compound	system	method	remark	result
a-InGaO (In:Ga = 2:1)	O atom (bonded to 3 Ga at 1.84 to 2.13 Å), quenched, defect-free, sample ID 3	r2SCAN	such values missed their lab check; a learned potential made the glass	quadrupole coupling C_Q of ¹⁷O 4.96 MHz; field-gradient asymmetry η 0.27
a-InGaZnO (In:Ga:Zn = 3:2:1)	O atom (bonded to 1 Ga and 3 Zn; 2.73 Å from the defect) at an O vacancy (charge +2; the missing O was bonded to 1 In, 1 Ga and 2 Zn; nearest metals In at 2.2 Å, Zn at 2.3 Å, Ga at 2.5 Å, Zn at 2.6 Å and In at 3.6 Å)	HSE06 on r2SCAN geometries	such values missed their lab check; a learned potential made the glass; includes a lasting rearrangement of the glass	quadrupole coupling C_Q of ¹⁷O 2.87 MHz
a-InGaZnO (In:Ga:Zn = 5:1:6)	O atom (bonded to 3 In and 1 Zn at 2.05 to 2.37 Å), quenched, defect-free, sample ID 5	r2SCAN	such values missed their lab check; a learned potential made the glass	quadrupole coupling C_Q of ¹⁷O 2.18 MHz; field-gradient asymmetry η 0.62
a-InZnO (In:Zn = 2:1)	O atom (bonded to 2 In and 2 Zn at 1.94 to 2.17 Å), quenched, defect-free, sample ID 8	r2SCAN	such values missed their lab check; a learned potential made the glass	quadrupole coupling C_Q of ¹⁷O 2.19 MHz; field-gradient asymmetry η 0.17
a-InGaZnO (In:Ga:Zn = 1:2:1)	O atom (bonded to 2 In, 1 Ga and 1 Zn at 1.99 to 2.23 Å), quenched, defect-free, sample ID 5	HSE06 on r2SCAN geometries	such values missed their lab check; a learned potential made the glass	quadrupole coupling C_Q of ¹⁷O 5.20 MHz
a-GaZnO (Ga:Zn = 5:1)	O atom (bonded to 3 Ga; 3.12 Å from the defect) at an O vacancy (charge +2; the missing O was bonded to 3 Ga; nearest metals Ga at 1.5 Å, Ga at 2.0 Å, Ga at 2.8 Å, Ga at 3.0 Å and Ga at 3.4 Å)	LAK on r2SCAN geometries	such values missed their lab check; a learned potential made the glass	quadrupole coupling C_Q of ¹⁷O 5.68 MHz
a-InGaZnO (In:Ga:Zn = 1:3:6)	O atom (bonded to 1 Ga and 3 Zn; 3.89 Å from the defect) at an O vacancy with one H 2.5 Å away (charge -1; as H on metal; the missing O was bonded to 1 Ga and 2 Zn; the metals nearest to the vacant site are Zn at 1.3 Å, Ga at 1.7 Å, Ga at 2.8 Å, Zn at 2.9 Å and Zn at 3.4 Å)	r2SCAN	such values missed their lab check; a learned potential made the glass; metals trap two of the electrons, and in HSE06 such forms are almost never as stable as charge +1	quadrupole coupling C_Q of ¹⁷O 3.14 MHz; field-gradient asymmetry η 0.55
a-InGaZnO (In:Ga:Zn = 4:1:1)	O atom (bonded to 4 In; 2.60 Å from the defect) at an O vacancy holding two H (charge +2; as one H on metal and a hydroxyl; the missing O was bonded to 4 In; nearest metals In at 2.1 Å, In at 2.3 Å, In at 2.5 Å, In at 2.6 Å and Ga at 3.3 Å)	LAK on r2SCAN geometries	such values missed their lab check; a learned potential made the glass	quadrupole coupling C_Q of ¹⁷O -2.85 MHz
a-InGaZnO (In:Ga:Zn = 1:1:4)	O atom (bonded to 1 In, 2 Ga and 1 Zn; to 1 In and 2 Ga without the defect; 2.63 Å from the defect) at interstitial H (charge +1; as a hydroxyl; nearest metals Zn at 2.4 Å, Ga at 2.4 Å, Zn at 2.6 Å, In at 2.7 Å and Ga at 2.8 Å)	r2SCAN	such values missed their lab check; a learned potential made the glass; includes a lasting rearrangement of the glass	quadrupole coupling C_Q of ¹⁷O 4.01 MHz; field-gradient asymmetry η 0.45
amorphous In-Zn oxide (In:Zn = 5:1)	O atom (bonded to 4 In; 2.82 Å from the defect) at an O vacancy holding one H (charge -1; as H on metal; the missing O was bonded to 3 In; nearest metals In at 1.8 Å, In at 2.1 Å, In at 2.4 Å, In at 3.4 Å and In at 3.6 Å)	HSE06 on r2SCAN geometries	such values missed their lab check; a learned potential made the glass; it may ionize in a larger cell; metals trap two of the electrons, and in HSE06 such forms are almost never as stable as charge +1	quadrupole coupling C_Q of ¹⁷O 2.26 MHz
amorphous In-Ga oxide (In:Ga = 1:5)	O atom (bonded to 3 In and 1 Ga at 2.06 to 2.26 Å), defect-free, quenched sample 8	r2SCAN	such values missed their lab check; a learned potential made the glass; the sign means little, as η is near 1	quadrupole coupling C_Q of ¹⁷O -2.03 MHz; field-gradient asymmetry η 0.98
a-Ga$_2$O$_3$	O atom (bonded to 3 Ga; 3.63 Å from the defect) (the lower in coupling of 2 such) at an O vacancy (charge +2; the missing O was bonded to 3 Ga; nearest metals Ga at 1.7 Å, Ga at 2.1 Å, Ga at 2.8 Å, Ga at 3.1 Å and Ga at 3.6 Å)	r2SCAN	such values missed their lab check; a learned potential made the glass; includes a lasting rearrangement of the glass	quadrupole coupling C_Q of ¹⁷O 5.48 MHz; field-gradient asymmetry η 0.17
amorphous In-Zn oxide (In:Zn = 1:2)	O atom (bonded to 4 Zn; 3.90 Å from the defect) at interstitial H (charge -1; as H on metal; nearest metals In at 1.9 Å, Zn at 2.0 Å, In at 2.2 Å, In at 3.2 Å and In at 3.2 Å)	r2SCAN	such values missed their lab check; a learned potential made the glass; usually not the lowest form at this charge	quadrupole coupling C_Q of ¹⁷O -3.94 MHz; field-gradient asymmetry η 0.53
a-InZnO (In:Zn = 1:1)	O atom (bonded to 1 In and 2 Zn at 1.93 to 2.05 Å), quenched, defect-free, sample ID 6	HSE06 on r2SCAN geometries	such values missed their lab check; a learned potential made the glass	quadrupole coupling C_Q of ¹⁷O -2.22 MHz
a-InGaZnO (In:Ga:Zn = 2:1:2)	O atom (bonded to 3 In and 1 Zn; 3.32 Å from the defect) at interstitial H (charge -1; as a hydroxyl; nearest metals In at 2.6 Å, Zn at 2.6 Å, Zn at 2.6 Å, In at 2.7 Å and In at 2.8 Å)	LAK on r2SCAN geometries	such values missed their lab check; a learned potential made the glass; it may ionize in a larger cell; metals trap two of the electrons, and in HSE06 such forms are almost never as stable as charge +1	quadrupole coupling C_Q of ¹⁷O 1.43 MHz
a-InGaZnO (In:Ga:Zn = 2:3:1)	O atom (bonded to 2 Ga and 1 Zn; 3.65 Å from the defect) at interstitial H (charge +1; as a hydroxyl; nearest metals Zn at 2.3 Å, Ga at 2.6 Å, In at 2.6 Å, In at 2.7 Å and Ga at 2.9 Å)	HSE06 on r2SCAN geometries	such values missed their lab check; a learned potential made the glass; the sign means little, as η is near 1	quadrupole coupling C_Q of ¹⁷O -4.58 MHz
a-InGaO (In:Ga = 1:2)	O atom (bonded to 1 In and 2 Ga; 3.38 Å from the defect) at an O vacancy (charge 0; the missing O was bonded to 2 In and 1 Ga; nearest metals Ga at 1.4 Å, In at 2.1 Å, In at 2.5 Å, Ga at 2.9 Å and Ga at 3.3 Å)	r2SCAN	such values missed their lab check; a learned potential made the glass; the sign means little, as η is near 1	quadrupole coupling C_Q of ¹⁷O 5.22 MHz; field-gradient asymmetry η 0.92
a-InGaZnO (In:Ga:Zn = 1:4:1)	O atom (bonded to 1 In, 1 Ga and 1 Zn at 1.82 to 2.14 Å), quenched, defect-free, sample ID 8	r2SCAN	such values missed their lab check; a learned potential made the glass	quadrupole coupling C_Q of ¹⁷O 5.41 MHz; field-gradient asymmetry η 0.41
amorphous In-Ga-Zn oxide (In:Ga:Zn = 1:1:2)	O atom (bonded to 1 In and 2 Zn; 2.89 Å from the defect) at interstitial H (charge +1; as a hydroxyl; nearest metals Zn at 2.5 Å, Zn at 2.5 Å, In at 2.7 Å, In at 2.7 Å and In at 2.7 Å)	LAK on r2SCAN geometries	such values missed their lab check; a learned potential made the glass; includes a lasting rearrangement of the glass	quadrupole coupling C_Q of ¹⁷O 4.93 MHz
a-InZnO (In:Zn = 1:5)	O atom (bonded to 1 In and 4 Zn at 2.02 to 2.28 Å), quenched, defect-free, sample ID 5	r2SCAN	such values missed their lab check; a learned potential made the glass; the sign means little, as η is near 1	quadrupole coupling C_Q of ¹⁷O -1.55 MHz; field-gradient asymmetry η 0.92
a-InZnO (In:Zn = 1:3)	O atom (bonded to 1 In and 3 Zn; to 1 In and 4 Zn without the defect; 3.22 Å from the defect) at an O vacancy with one H 3.9 Å away (charge -1; as H on metal; the missing O was bonded to 1 In and 3 Zn; the metals nearest to the vacant site are Zn at 1.5 Å, Zn at 1.7 Å, Zn at 1.8 Å, Zn at 2.6 Å and Zn at 2.9 Å)	HSE06 on r2SCAN geometries	such values missed their lab check; a learned potential made the glass; metals trap two of the electrons, and in HSE06 such forms are almost never as stable as charge +1	quadrupole coupling C_Q of ¹⁷O -3.50 MHz
amorphous In-Ga-Zn oxide (In:Ga:Zn = 2:1:3)	O atom (bonded to 2 In and 1 Zn at 1.93 to 2.14 Å), defect-free, quenched sample 3	r2SCAN	such values missed their lab check; a learned potential made the glass	quadrupole coupling C_Q of ¹⁷O 4.57 MHz; field-gradient asymmetry η 0.53
a-InGaZnO (In:Ga:Zn = 5:1:3)	O atom (neighbours Zn at 1.96 Å (which has 3 O), Zn at 2.05 Å (5 O), In at 2.13 Å (6 O), In at 2.28 Å (5 O); 2.53 Å from the defect) at an O vacancy with one H 3.0 Å away (charge -1; as H on metal; the missing O was bonded to 1 Ga and 2 Zn; the metals nearest to the vacant site are Ga at 1.6 Å, Zn at 1.7 Å, Zn at 2.0 Å, Zn at 3.0 Å and Zn at 3.2 Å)	HSE06 on r2SCAN geometries	such values missed their lab check; a learned potential made the glass; it may ionize in a larger cell; metals trap two of the electrons, and in HSE06 such forms are almost never as stable as charge +1	quadrupole coupling C_Q of ¹⁷O 1.99 MHz; field-gradient asymmetry η 0.46
a-GaZnO (Ga:Zn = 1:1)	O atom (bonded to 1 Ga and 2 Zn; 3.45 Å from the defect) at an O vacancy (charge 0; the missing O was bonded to 2 Ga and 1 Zn; nearest metals Ga at 1.7 Å, Zn at 1.9 Å, Ga at 2.9 Å, Ga at 3.0 Å and Ga at 3.6 Å)	LAK on r2SCAN geometries	such values missed their lab check; a learned potential made the glass; includes a lasting rearrangement of the glass	quadrupole coupling C_Q of ¹⁷O 4.54 MHz
a-InGaZnO (In:Ga:Zn = 10:1:1)	O atom (bonded to 4 In; 3.38 Å from the defect) at an O vacancy with one H 2.5 Å away (charge -1; as H on metal; the missing O was bonded to 3 In and 1 Ga; the metals nearest to the vacant site are Ga at 1.6 Å, In at 2.1 Å, In at 2.2 Å, In at 2.4 Å and In at 3.6 Å)	HSE06 on r2SCAN geometries	such values missed their lab check; a learned potential made the glass; the structure isn't a minimum in HSE06; metals trap two of the electrons, and in HSE06 such forms are almost never as stable as charge +1; the sign means little, as η is near 1	quadrupole coupling C_Q of ¹⁷O -2.62 MHz
a-GaZnO (Ga:Zn = 2:1)	O atom (bonded to 3 Ga; to 4 Ga without the defect; 2.71 Å from the defect) at an O vacancy holding two H (charge 0; as two H on metals; the missing O was bonded to 2 Ga and 1 Zn; nearest metals Ga at 2.0 Å, Zn at 2.0 Å, Ga at 2.3 Å, Ga at 3.2 Å and Ga at 3.2 Å)	LAK on r2SCAN geometries	such values missed their lab check; a learned potential made the glass	quadrupole coupling C_Q of ¹⁷O 3.84 MHz
a-InGaO (In:Ga = 1:1)	O atom (bonded to 2 In and 2 Ga; 2.99 Å from the defect) at an O vacancy with one H 3.0 Å away (charge +1; as H on metal; the missing O was bonded to 2 In and 2 Ga; the metals nearest to the vacant site are In at 2.2 Å, Ga at 2.4 Å, Ga at 2.4 Å, In at 2.8 Å and Ga at 3.4 Å)	r2SCAN	such values missed their lab check; a learned potential made the glass	quadrupole coupling C_Q of ¹⁷O 3.76 MHz; field-gradient asymmetry η 0.25
a-GaZnO (Ga:Zn = 1:2)	O atom (neighbours Ga at 1.82 Å (which has 4 O), Ga at 1.89 Å (4 O), Ga at 1.91 Å (4 O); 2.5 Å from the defect) at an O vacancy (charge +2; the missing O was bonded to 2 Ga and 2 Zn; nearest metals Zn at 2.1 Å, Ga at 2.2 Å, Ga at 2.5 Å, Zn at 2.6 Å and Zn at 3.1 Å)	HSE06 on r2SCAN geometries	such values missed their lab check; a learned potential made the glass; includes a lasting rearrangement of the glass	quadrupole coupling C_Q of ¹⁷O 6.56 MHz; field-gradient asymmetry η 0.23
a-InGaO (In:Ga = 3:1)	O atom (bonded to 2 In and 1 Ga; to 3 In and 1 Ga without the defect; 3.36 Å from the defect) at interstitial H (charge +1; as a hydroxyl; nearest metals In at 2.7 Å, In at 2.7 Å, In at 2.8 Å, In at 2.9 Å and In at 3.0 Å)	LAK on r2SCAN geometries	such values missed their lab check; a learned potential made the glass; includes a lasting rearrangement of the glass	quadrupole coupling C_Q of ¹⁷O 3.40 MHz
amorphous In-Ga-Zn oxide (In:Ga:Zn = 1:3:2)	O atom (bonded to 1 Ga and 3 Zn; 3.38 Å from the defect) at interstitial H (charge -1; as H on metal; nearest metals Zn at 1.6 Å, Ga at 1.9 Å, Ga at 2.7 Å, Zn at 2.7 Å and Zn at 3.6 Å)	HSE06 on r2SCAN geometries	such values missed their lab check; a learned potential made the glass; usually not the lowest form at this charge	quadrupole coupling C_Q of ¹⁷O -2.14 MHz
a-InGaZnO$_4$	O atom (bonded to 1 In, 2 Ga and 1 Zn; 2.75 Å from the defect) at an O vacancy with one H 2.6 Å away (charge -1; as H on metal; the missing O was bonded to 1 In, 1 Ga and 1 Zn; the metals nearest to the vacant site are In at 1.5 Å, Ga at 1.6 Å, Ga at 2.6 Å, Ga at 3.5 Å and Ga at 3.6 Å)	r2SCAN	such values missed their lab check; a learned potential made the glass; the structure isn't a minimum in HSE06; metals trap two of the electrons, and in HSE06 such forms are almost never as stable as charge +1	quadrupole coupling C_Q of ¹⁷O 2.63 MHz; field-gradient asymmetry η 0.49
a-In$_2$O$_3$	O atom (bonded to 4 In; 3.11 Å from the defect) at an O vacancy (charge +2; the missing O was bonded to 3 In; nearest metals In at 2.1 Å, In at 2.2 Å, In at 2.5 Å, In at 3.4 Å and In at 3.8 Å)	LAK on r2SCAN geometries	such values missed their lab check; a learned potential made the glass	quadrupole coupling C_Q of ¹⁷O 1.33 MHz